DFT results

ferroelectric o-phase (Pca21) Hf0.5Zr0.5O2 (001) layer between two grounded Mo (110) contacts, 8 cation planes thick, ordered alloy, bcc Mo strained to fit the film, abrupt single-domain model, polarization counted from cubic fluorite, with Nb in place of all the outermost cations and 1/2 O added for each outermost cation at its top interface, polarized away from the top interface | PBEsol on r2SCAN+rVV10 geometries (remark: not checked against measurements) | shift of the top interface's electron barrier from the stoichiometric interface's 0.42 eV
ferroelectric o-phase (Pca21) Hf0.5Zr0.5O2 (001) layer between two grounded W (110) contacts, t = 8 cation layers, ordered alloy, bcc W strained to film, monodomain, abrupt interfaces, P = 0 for cubic fluorite, +1/2 F per outermost cation at top interface, P up (toward top) | RPBE on r2SCAN+rVV10 geometries (remark: not checked against measurements) | shift of the top interface's electron barrier from the stoichiometric interface's 0.06 eV
a shorted capacitor of wurtzite Al0.67Sc0.33N (0001) between Al(111) electrodes, 8 cation planes thick, ordered alloy with zigzag chains of the rarer cation, fcc Al strained to fit the film, abrupt single-domain model, with 1/3 O added for each outermost cation at its top interface, polarized away from the top interface | TASK on r2SCAN+rVV10 geometries (remark: not checked against measurements; an electrode reconstructed; an electrode reconstructed in the reference capacitor) | shift of the top interface's electron barrier from the stoichiometric interface's 1.14 eV
ferroelectric o-phase (Pca21) Hf0.5Zr0.5O2 (111) layer between two grounded Ru (0001) contacts, 6 cation layers, ordered alloy, hcp Ru strained to match the film, abrupt interfaces, single domain, P referenced to cubic fluorite, 1/4 extra O per outermost cation at the top interface, P pointing away from that interface | PBEsol on r2SCAN+rVV10 geometries (remark: not checked against measurements) | shift of the top interface's electron barrier from the stoichiometric interface's 0.09 eV